Task: estimate the r2SCAN+D3(BJ) result for α-quartz GeO2 (0001) (P3_221) (5.7 Å thick film).
Answer: CBM depth below vacuum 6.1 eV

In the lab, BeO (P63mc) shows an electron affinity of 1.5 eV.
Q: What does DFT-PBEsol give for wurtzite BeO (11-20) (P6_3mc) (8.1 Å thick film)?
A: The CBM depth below vacuum is 1.3 eV.

Q: What does DFT-PBE give for Pb3C2Ge (11-20) (P3m1) (8.0 Å thick film)?
A: The CBM depth below vacuum is 4.1 eV.

Q: What does DFT-r2SCAN give for GaAlP2 (11-20) (P3m1) (7.7 Å thick film)?
A: The CBM depth below vacuum is 3.7 eV.